DFT results

Q: What does DFT-r2SCAN give for orthorhombic Y6RuCu5 in Cmmm?
A: The number of 4d electrons per yttrium atom in filled states is 2.2, the occupied Y 4d band center relative to the Fermi level is -1.99 eV, the number of 4d electrons per ruthenium atom in filled states is 7.5, the occupied Ru 4d band center relative to the Fermi level is -1.74 eV, the number of 3d electrons per copper atom in filled states is 9.7 and the occupied Cu 3d band center relative to the Fermi level is -3.15 eV.

Task: estimate the r2SCAN+rVV10 result for monoclinic Cs2GeO2S in C2/m.
Answer: number of 5p electrons per cesium atom in filled states 5.9, DOS-weighted average of E − E_VBM over occupied Cs 5p states -7.15 eV, number of 4s electrons per germanium atom in filled states 0.7, DOS-weighted average of E − E_VBM over occupied Ge 4s states -7.20 eV, number of 4p electrons per germanium atom in filled states 1.4 and DOS-weighted average of E − E_VBM over occupied Ge 4p states -4.46 eV

Q: What does DFT-r2SCAN give for cubic Li2CdSn in Fm-3m?
A: The number of 4d electrons per cadmium atom in filled states is 10, the occupied Cd 4d band center relative to the Fermi level is -9.22 eV, the number of 5s electrons per tin atom in filled states is 1.6, the occupied Sn 5s band center relative to the Fermi level is -7.19 eV, the number of 5p electrons per tin atom in filled states is 3.9 and the occupied Sn 5p band center relative to the Fermi level is -2.18 eV.

Q: What does r2SCAN+rVV10 give for triclinic Sr3Sb5 in P-1?
A: The number of 5s electrons per antimony atom in filled states is 1.8, the occupied Sb 5s band center relative to the Fermi level is -9.04 eV, the number of 5p electrons per antimony atom in filled states is 3.9 and the occupied Sb 5p band center relative to the Fermi level is -2.34 eV.

Q: What does DFT-r2SCAN give for tetragonal ZnSO4 in I-4?
A: The number of 3d electrons per zinc atom in filled states is 9.9, the DOS-weighted average of E − E_VBM over occupied Zn 3d states is -3.80 eV, the number of 3p electrons per sulfur atom in filled states is 1.2, the DOS-weighted average of E − E_VBM over occupied S 3p states is -6.18 eV, the number of 2p electrons per oxygen atom in filled states is 5.0 and the DOS-weighted average of E − E_VBM over occupied O 2p states is -2.93 eV.

Q: What does DFT-r2SCAN give for tetragonal NaCr2CmO8 in I-4m2?
A: The number of 2p electrons per oxygen atom in filled states is 4.7 and the DOS-weighted average of E − E_VBM over occupied O 2p states is -2.52 eV.

Task: estimate the DFT-r2SCAN result for orthorhombic Y3GaAl3 in Imm2.
Answer: number of 3p electrons per aluminum atom in filled states 2.3 and occupied Al 3p band center relative to the Fermi level -2.33 eV

Q: What does DFT-r2SCAN give for tetragonal Sr2MnPd3Ge4 in P-4m2?
A: The number of 4p electrons per germanium atom in filled states is 3.1 and the occupied Ge 4p band center relative to the Fermi level is -2.81 eV.